{"compound": "gaseous C6F5⁻", "system": "singlet, anion of: pentafluorophenyl radical", "method": "ωB97X-D3(BJ)", "length of the shortest C-C bond [Å]": 1.369, "length of the longest carbon–carbon bond [Å]": 1.389, "length of the shortest C-F bond [Å]": 1.358, "maximum C–F bond length [Å]": 1.382}
{"compound": "gaseous cod⁺", "system": "doublet, cation of: 1,5-cyclooctadiene", "method": "ωB97X-D3(BJ)", "length of the shortest C-C bond [Å]": 1.381, "length of the longest carbon–carbon bond [Å]": 1.546, "length of the shortest C-H bond [Å]": 1.097, "maximum C–H bond length [Å]": 1.104}
{"compound": "gaseous c-C5HF7⁻", "system": "doublet, anion of: 1,3,3,4,4,5,5-heptafluorocyclopentene", "method": "ωB97X-D3(BJ)", "length of the shortest C-C bond [Å]": 1.427, "length of the longest carbon–carbon bond [Å]": 1.556, "d(C-H) [Å]": 1.091, "length of the shortest C-F bond [Å]": 1.362, "maximum C–F bond length [Å]": 1.417}
{"compound": "gaseous c-C4H2F4", "system": "name: 3,3,4,4-tetrafluorocyclobutene", "method": "ωB97X-D3(BJ)", "length of the shortest C-C bond [Å]": 1.335, "length of the longest carbon–carbon bond [Å]": 1.568, "d(C-H) [Å]": 1.082, "d(C-F) [Å]": 1.351}